Computed values

gas-phase reaction Hf(CH3O)3Cp + cyclo[CH2SiH2CH2SiH2] → Hf(CH2SiH2CH2SiH2OCH3)(CH3O)2Cp, second reactant: a molecular model of a carbosilane ring of two Si; surface modeled: a low-k organosilicate by transition-state theory with Eckart tunneling on r2SCAN-D4//ωB97X-D3(BJ) (remark: not checked against measurements) → decadic logarithm of the reaction rate constant in cm³ per molecule per second at 100 °C in the high-pressure limit -24.4, decadic logarithm of the reaction rate constant in cm³ per molecule per second at 200 °C in the high-pressure limit -22.9, decadic logarithm of the reaction rate constant in cm³ per molecule per second at 300 °C in the high-pressure limit -21.8, decadic logarithm of the reaction rate constant in cm³ per molecule per second at 400 °C in the high-pressure limit -21.0
an isolated pair of neutral Mo and Au atoms, lowest electronic state found, positive if the Au end is positive by scalar-relativistic r2SCAN → dipole moment at a separation of 1.4 Å -0.62 D, dipole moment at a separation of 1.5 Å -2.10 D, dipole moment at a separation of 1.6 Å -1.39 D, dipole moment at a separation of 1.8 Å -0.95 D, dipole moment at a separation of 2 Å -1.20 D, dipole moment at a separation of 2.2 Å -1.73 D
Ti at the coincidence interface of Cu(111) with Ti(0001), one solute atom per 0.66 nm², matched at 4:3 surface cells, rotated by 30°, Ti strained by -0.6% and -0.6% by PBEsol (remark: the same calculation in r2SCAN missed its lab check; an idealized interface, with no sites tried inside the Ti; the conductor would break within itself first) → solute-induced change in the work of separation per solute atom in the Rice-Wang model, solute on the Cu side after fracture (negative = embrittling) 0.05 eV
otherwise H-covered Si(001)-2×1, reaction Si2H6(g) → SiH3* + SiH3* (dissociative adsorption; SiH3 goes to the Si atom and SiH3 to the Sn atom) at the two atoms of one dimer (bare Si and bare Sn), 2.36 nm² cell by HSE06-D3(BJ)//r2SCAN+rVV10 (remark: not checked against measurements; one fragment hasn't reached its own site; other bonds change too) → product energy referenced to the separated reactants -0.78 eV
gaseous IrI⁺, quartet, cation of: iridium monoiodide by B2GP-PLYP-D3(BJ)//ωB97X-D3(BJ) (remark: the doublet is spin-contaminated, so the true gap may differ much; the ion may have a lower form) → electronic energy of the S = 1/2 state relative to the S = 3/2 state 0.54 eV
reaction Ru(cymene)(chd)* → Ru(cymene)* + chd* on Ru(10-15), chd: 1,3-cyclohexadiene, cymene: p-cymene by RPBE//rev-vdW-DF2 → forward barrier Ea,fwd, referenced to the adsorbed reactant 0.23 eV, transition-state energy referenced to the vapor-phase reactant -1.82 eV
gaseous SiBr(OMe), name: bromo(methoxo)silicon by binary-encounter-Bethe (BEB) theory on Hartree-Fock orbitals with an ωB97M-V threshold (remark: not checked against measurements) → k_ion (Maxwellian electrons, kBT = 2 eV) 3.6e-16 m³/s, k_ion (Maxwellian electrons, kBT = 3 eV) 2.8e-15 m³/s, k_ion (Maxwellian electrons, kBT = 5 eV) 1.7e-14 m³/s, k_ion (Maxwellian electrons, kBT = 10 eV) 8.4e-14 m³/s
the gas-phase dissociative electron attachment e⁻ + SnF(NH2) → Sn(NH2)⁻ + F by CCSD(T)//ωB97X-D3(BJ) (remark: not checked against measurements) → thermodynamic threshold (T = 0 K) 4.66 eV